compound; space group; method; lowest zone-centre optic mode frequency (negative when imaginary) [cm-1]
VNi2Ge; I4/mmm; PET-OMat-S (machine-learned potential); 157.5
Ti4ReCo; Cmmm; MACE-MPA-0 (machine-learned potential); 118.2